First-principles data

Mo<sub>3</sub>SSe<sub>3</sub>Te<sub>2</sub> (P3m1); rVV10; formation enthalpy -0.30 eV atom⁻¹
La-Sc-Ga compound LaSc<sub>2</sub>Ga<sub>3</sub> (P4/mmm), -1.6% biaxial strain in the (001) plane; r2SCAN; lowest q = 0 optical phonon frequency ν<sub>opt</sub> (minus sign if imaginary) 78.52 1/cm
ScSeF (C2/m); HSE06+D3(BJ); calculated smallest direct gap 2.567 eV; harmonic mean of the directional hole effective masses 0.656 m_0; polycrystalline shear modulus in the Voigt-Reuss-Hill approximation 28.94 GPa; Hill-averaged Young's modulus 77.69 GPa; Hill-averaged Poisson ratio 0.342
CaAl2Te2Se2 (Pnc2), on the lattice of SrAl2Te2Se2; HSE06; calculated band gap 2.82 eV
ZnIn<sub>4</sub>P<sub>4</sub>S (R3m); LDA; harmonic mean of the directional hole effective masses 0.123 m_0
LaPtBN (P4/nmm); HSE06; calculated band gap 0.00 eV; vs observed: band gap = 0 eV (a metal, no gap)
MgHg4S4Se (R3m); BEEF-vdW (remark: without LO-TO splitting); maximum zone-center phonon frequency (no LO-TO splitting) 336 1/cm
HfNb3Se6 (R-3); LDA; volume per atom 22.5 Å^3/atom
WV2 (Fd-3m); PBEsol; electronic density of states near the Fermi level (within about 0.2 eV) 0.534 states/eV per atom; polycrystalline shear modulus in the Voigt-Reuss-Hill approximation 100.2 GPa; Hill-averaged Young's modulus 265.4 GPa; c<sub>11</sub> 395.1 GPa; c<sub>12</sub> 181.5 GPa; c<sub>44</sub> 95.97 GPa
CuInGe<sub>2</sub>O<sub>6</sub> (R3); HSE06; volume per atom 10.0 Å^3/atom
CsRb<sub>2</sub>TlCl<sub>6</sub> (cesium rubidium thallium chloride) (R3); HISS; c<sub>33</sub> 15.17 GPa; c<sub>44</sub> 6.56 GPa; Hill-averaged Poisson ratio 0.347; polycrystalline P-wave velocity 2.570 km s⁻¹; transverse elastic wave velocity in the polycrystal 1.243 km s⁻¹; θ<sub>D</sub>^el 124.6 K
Cs<sub>2</sub>LiOCl (P4/mmm); MS0 (remark: doubtful); harmonic mean of the directional hole effective masses 1.377 m_0